Q: What does HSE06 give for TlPrTe2 in R-3m (remark: 4f levels left out)?
A: The computed least direct gap is 1.92 eV and the computed band gap with spin-orbit coupling is 0.99 eV.

Task: estimate the HSE06+D3 result for In2TiF6 in P-3m1.
Answer: computed least direct gap 1.49 eV, density 3.76 g/cm³ and energy above competing phases 57 meV/atom

Q: What does r2SCAN+rVV10 give for ordered Hg0.75Zn0.25Te in I-42m?
A: The magnetic moment is 0.00 μB per atom.

Q: What does r²SCAN give for 2H-CaGe2?
A: The formation energy is -0.56 eV per atom.

Task: estimate the PBEsol, with HSE06's band energies result for CuZn2GaTe4 in I-42m (remark: not converged).
Answer: momentum relaxation time of electrons 150 fs, electron mobility from full matrix elements, along the best axis 2100 cm²/(V s), electron mobility in the basal plane, where the crystal is tetragonal, trigonal or hexagonal 2100 cm²/(V s), weighted electron mobility, the mobility times the density-of-states mass to the power 3/2 82 cm²/(V s) and electron mobility along c, where the crystal is tetragonal, trigonal or hexagonal 2000 cm²/(V s)

Q: What does r2SCAN+rVV10 give for the (102) surface of Y3Au4Zn2 in Amm2?
A: The surface energy is 1.36 J/m².

Task: estimate the G₀W₀@r2SCAN, with spin-orbit coupling where it matters, at 300 K result for ordered In0.75Ga0.25P in P-43m.
Answer: density-of-states mass of the holes by G0W0 0.96 mₑ

Task: estimate the HSE06 result for Ba2Sr5B4S13 in C2/c.
Answer: computed band gap 3.54 eV